With r2SCAN+rVV10, we obtain for Ba2Bi2Te5 [P-3m1] a phononic thermal conductivity κ_ph parallel to the crystallographic a axis at room temperature from the BTE at the r2SCAN level of 1.62 W/mK, a BTE-calculated b-direction phonon thermal conductivity κ_ph at room temperature in r2SCAN of 1.62 W/mK, a phonon thermal conductivity along the c axis at room temperature from r2SCAN Boltzmann transport calculations of 0.79 W/mK, a phonon mean free path at 50% cumulative lattice thermal conductivity at room temperature (BTE, r2SCAN) of 16.2 nm, an isotopically pure average lattice thermal conductivity at room temperature (r2SCAN, BTE) of 1.35 W/mK and a relative weight of four-phonon processes in the scattering of heat-conducting phonons at room temperature (r2SCAN Boltzmann transport) of 9.1 %.
With DFT (r2SCAN), we obtain for Ba3Si2As4 [C2/c] a phononic thermal conductivity κ_ph parallel to the crystallographic a axis at room temperature from the BTE at the r2SCAN level of 1.20 W/mK, a BTE-calculated b-direction phonon thermal conductivity κ_ph at room temperature in r2SCAN of 0.95 W/mK, a phonon thermal conductivity along the c axis at room temperature from r2SCAN Boltzmann transport calculations of 1.09 W/mK, a phonon mean free path at 50% cumulative lattice thermal conductivity at room temperature (BTE, r2SCAN) of 18.4 nm, an isotopically pure average lattice thermal conductivity at room temperature (r2SCAN, BTE) of 1.15 W/mK and a relative weight of four-phonon processes in the scattering of heat-conducting phonons at room temperature (r2SCAN Boltzmann transport) of 13.0 %.
With DFT (r2SCAN), we obtain for chalcopyrite-type BeSiP₂ a phononic thermal conductivity κ_ph parallel to the crystallographic a axis at room temperature from the BTE at the r2SCAN level of 124.00 W/mK, a BTE-calculated b-direction phonon thermal conductivity κ_ph at room temperature in r2SCAN of 124.00 W/mK, a phonon thermal conductivity along the c axis at room temperature from r2SCAN Boltzmann transport calculations of 131.02 W/mK, a phonon mean free path at 50% cumulative lattice thermal conductivity at room temperature (BTE, r2SCAN) of 639.0 nm, an isotopically pure average lattice thermal conductivity at room temperature (r2SCAN, BTE) of 128.64 W/mK and a relative weight of four-phonon processes in the scattering of heat-conducting phonons at room temperature (r2SCAN Boltzmann transport) of 5.1 %.
With DFT (r2SCAN), we obtain for CuInSnS₄ thiospinel [Imma, orthorhombic] a phononic thermal conductivity κ_ph parallel to the crystallographic a axis at room temperature from the BTE at the r2SCAN level of 4.26 W/mK, a BTE-calculated b-direction phonon thermal conductivity κ_ph at room temperature in r2SCAN of 3.25 W/mK, a phonon thermal conductivity along the c axis at room temperature from r2SCAN Boltzmann transport calculations of 4.01 W/mK, a phonon mean free path at 50% cumulative lattice thermal conductivity at room temperature (BTE, r2SCAN) of 81.1 nm, an isotopically pure average lattice thermal conductivity at room temperature (r2SCAN, BTE) of 3.86 W/mK and a relative weight of four-phonon processes in the scattering of heat-conducting phonons at room temperature (r2SCAN Boltzmann transport) of 11.9 %.
Calculations on AgMg2InSe4 [Cm] with DFT (r2SCAN) yield a phononic thermal conductivity κ_ph parallel to the crystallographic a axis at room temperature from the BTE at the r2SCAN level of 0.94 W/mK, a BTE-calculated b-direction phonon thermal conductivity κ_ph at room temperature in r2SCAN of 1.74 W/mK, a phonon thermal conductivity along the c axis at room temperature from r2SCAN Boltzmann transport calculations of 1.13 W/mK, a phonon mean free path at 50% cumulative lattice thermal conductivity at room temperature (BTE, r2SCAN) of 8.2 nm, an isotopically pure average lattice thermal conductivity at room temperature (r2SCAN, BTE) of 1.28 W/mK and a relative weight of four-phonon processes in the scattering of heat-conducting phonons at room temperature (r2SCAN Boltzmann transport) of 29.8 %.
Calculations on CaMg₂Al₂N₄ (calcium magnesium aluminum nitride) [Cm, monoclinic] with DFT (r2SCAN) yield a phononic thermal conductivity κ_ph parallel to the crystallographic a axis at room temperature from the BTE at the r2SCAN level of 10.24 W/mK, a BTE-calculated b-direction phonon thermal conductivity κ_ph at room temperature in r2SCAN of 17.67 W/mK, a phonon thermal conductivity along the c axis at room temperature from r2SCAN Boltzmann transport calculations of 10.47 W/mK, a phonon mean free path at 50% cumulative lattice thermal conductivity at room temperature (BTE, r2SCAN) of 38.9 nm, an isotopically pure average lattice thermal conductivity at room temperature (r2SCAN, BTE) of 13.43 W/mK and a relative weight of four-phonon processes in the scattering of heat-conducting phonons at room temperature (r2SCAN Boltzmann transport) of 7.6 %.
Calculations on ZnGeF6 [R-3] with DFT (r2SCAN) yield a phononic thermal conductivity κ_ph parallel to the crystallographic a axis at room temperature from the BTE at the r2SCAN level of 5.15 W/mK, a BTE-calculated b-direction phonon thermal conductivity κ_ph at room temperature in r2SCAN of 5.15 W/mK, a phonon thermal conductivity along the c axis at room temperature from r2SCAN Boltzmann transport calculations of 7.05 W/mK, a phonon mean free path at 50% cumulative lattice thermal conductivity at room temperature (BTE, r2SCAN) of 20.3 nm, an isotopically pure average lattice thermal conductivity at room temperature (r2SCAN, BTE) of 5.81 W/mK and a relative weight of four-phonon processes in the scattering of heat-conducting phonons at room temperature (r2SCAN Boltzmann transport) of 11.1 %.
Calculations on Ba2Zr7O16 [R-3] with DFT (r2SCAN) yield a phononic thermal conductivity κ_ph parallel to the crystallographic a axis at room temperature from the BTE at the r2SCAN level of 4.46 W/mK, a BTE-calculated b-direction phonon thermal conductivity κ_ph at room temperature in r2SCAN of 4.46 W/mK, a phonon thermal conductivity along the c axis at room temperature from r2SCAN Boltzmann transport calculations of 5.94 W/mK, a phonon mean free path at 50% cumulative lattice thermal conductivity at room temperature (BTE, r2SCAN) of 35.7 nm, an isotopically pure average lattice thermal conductivity at room temperature (r2SCAN, BTE) of 4.97 W/mK and a relative weight of four-phonon processes in the scattering of heat-conducting phonons at room temperature (r2SCAN Boltzmann transport) of 4.0 %.
Calculations on GaSiS₃ [P-31m, trigonal] with r2SCAN+rVV10 yield a phononic thermal conductivity κ_ph parallel to the crystallographic a axis at room temperature from the BTE at the r2SCAN level of 4.43 W/mK, a BTE-calculated b-direction phonon thermal conductivity κ_ph at room temperature in r2SCAN of 4.43 W/mK, a phonon thermal conductivity along the c axis at room temperature from r2SCAN Boltzmann transport calculations of 1.63 W/mK, a phonon mean free path at 50% cumulative lattice thermal conductivity at room temperature (BTE, r2SCAN) of 53.3 nm, an isotopically pure average lattice thermal conductivity at room temperature (r2SCAN, BTE) of 3.53 W/mK and a relative weight of four-phonon processes in the scattering of heat-conducting phonons at room temperature (r2SCAN Boltzmann transport) of 6.5 %.
With DFT (r2SCAN), we obtain for MgHg₂Se₃ (magnesium mercury selenide) [Imm2, orthorhombic] a phononic thermal conductivity κ_ph parallel to the crystallographic a axis at room temperature from the BTE at the r2SCAN level of 0.98 W/mK, a BTE-calculated b-direction phonon thermal conductivity κ_ph at room temperature in r2SCAN of 0.47 W/mK, a phonon thermal conductivity along the c axis at room temperature from r2SCAN Boltzmann transport calculations of 0.68 W/mK, a phonon mean free path at 50% cumulative lattice thermal conductivity at room temperature (BTE, r2SCAN) of 10.4 nm, an isotopically pure average lattice thermal conductivity at room temperature (r2SCAN, BTE) of 0.71 W/mK and a relative weight of four-phonon processes in the scattering of heat-conducting phonons at room temperature (r2SCAN Boltzmann transport) of 36.5 %.
Calculations on double perovskite Ca₃WO₆ with DFT (r2SCAN) yield a phononic thermal conductivity κ_ph parallel to the crystallographic a axis at room temperature from the BTE at the r2SCAN level of 2.53 W/mK, a BTE-calculated b-direction phonon thermal conductivity κ_ph at room temperature in r2SCAN of 2.62 W/mK, a phonon thermal conductivity along the c axis at room temperature from r2SCAN Boltzmann transport calculations of 2.53 W/mK, a phonon mean free path at 50% cumulative lattice thermal conductivity at room temperature (BTE, r2SCAN) of 21.6 nm, an isotopically pure average lattice thermal conductivity at room temperature (r2SCAN, BTE) of 2.61 W/mK and a relative weight of four-phonon processes in the scattering of heat-conducting phonons at room temperature (r2SCAN Boltzmann transport) of 17.3 %.
Calculations on wurtzite CdSe [P63mc] with r2SCAN+rVV10 yield a phononic thermal conductivity κ_ph parallel to the crystallographic a axis at room temperature from the BTE at the r2SCAN level of 5.12 W/mK, a BTE-calculated b-direction phonon thermal conductivity κ_ph at room temperature in r2SCAN of 5.12 W/mK, a phonon thermal conductivity along the c axis at room temperature from r2SCAN Boltzmann transport calculations of 5.60 W/mK, a phonon mean free path at 50% cumulative lattice thermal conductivity at room temperature (BTE, r2SCAN) of 69.6 nm, an isotopically pure average lattice thermal conductivity at room temperature (r2SCAN, BTE) of 5.38 W/mK and a relative weight of four-phonon processes in the scattering of heat-conducting phonons at room temperature (r2SCAN Boltzmann transport) of 45.2 %. In experiments on CdSe (P63mc), the thermal conductivity is 6.2 W/(m K) (hexagonal, point group 6mm, single crystal, in the basal plane, 293 K) and the thermal conductivity is 6.9 W/(m K) (hexagonal, point group 6mm, single crystal, along c, 293 K).
Calculations on MgZnSe2 [P-4m2] with r2SCAN+rVV10 yield a phononic thermal conductivity κ_ph parallel to the crystallographic a axis at room temperature from the BTE at the r2SCAN level of 15.90 W/mK, a BTE-calculated b-direction phonon thermal conductivity κ_ph at room temperature in r2SCAN of 15.90 W/mK, a phonon thermal conductivity along the c axis at room temperature from r2SCAN Boltzmann transport calculations of 13.97 W/mK, a phonon mean free path at 50% cumulative lattice thermal conductivity at room temperature (BTE, r2SCAN) of 108.6 nm, an isotopically pure average lattice thermal conductivity at room temperature (r2SCAN, BTE) of 16.20 W/mK and a relative weight of four-phonon processes in the scattering of heat-conducting phonons at room temperature (r2SCAN Boltzmann transport) of 17.6 %.
With DFT (r2SCAN), we obtain for Ca₃Al₂P₄ (calcium aluminum phosphide) [C2/c, monoclinic] a phononic thermal conductivity κ_ph parallel to the crystallographic a axis at room temperature from the BTE at the r2SCAN level of 2.78 W/mK, a BTE-calculated b-direction phonon thermal conductivity κ_ph at room temperature in r2SCAN of 2.52 W/mK, a phonon thermal conductivity along the c axis at room temperature from r2SCAN Boltzmann transport calculations of 2.36 W/mK, a phonon mean free path at 50% cumulative lattice thermal conductivity at room temperature (BTE, r2SCAN) of 20.7 nm, an isotopically pure average lattice thermal conductivity at room temperature (r2SCAN, BTE) of 2.57 W/mK and a relative weight of four-phonon processes in the scattering of heat-conducting phonons at room temperature (r2SCAN Boltzmann transport) of 14.7 %.
Calculations on CuZn₂GaTe₄ (copper zinc gallium telluride) [I-42m, tetragonal] with DFT (r2SCAN) yield a phononic thermal conductivity κ_ph parallel to the crystallographic a axis at room temperature from the BTE at the r2SCAN level of 12.27 W/mK, a BTE-calculated b-direction phonon thermal conductivity κ_ph at room temperature in r2SCAN of 12.27 W/mK, a phonon thermal conductivity along the c axis at room temperature from r2SCAN Boltzmann transport calculations of 12.13 W/mK, a phonon mean free path at 50% cumulative lattice thermal conductivity at room temperature (BTE, r2SCAN) of 183.9 nm, an isotopically pure average lattice thermal conductivity at room temperature (r2SCAN, BTE) of 12.53 W/mK and a relative weight of four-phonon processes in the scattering of heat-conducting phonons at room temperature (r2SCAN Boltzmann transport) of 15.0 %.
With DFT (r2SCAN), we obtain for triclinic NiV₂O₆ (remark: without scattering by spins) a phononic thermal conductivity κ_ph parallel to the crystallographic a axis at room temperature from the BTE at the r2SCAN level of 6.79 W/mK, a BTE-calculated b-direction phonon thermal conductivity κ_ph at room temperature in r2SCAN of 5.64 W/mK, a phonon thermal conductivity along the c axis at room temperature from r2SCAN Boltzmann transport calculations of 6.54 W/mK, an isotopically pure average lattice thermal conductivity at room temperature (r2SCAN, BTE) of 6.29 W/mK and a LTC in the direction of easiest heat flow at room temperature from the phonon Boltzmann equation at the r2SCAN level of 7.17 W/mK.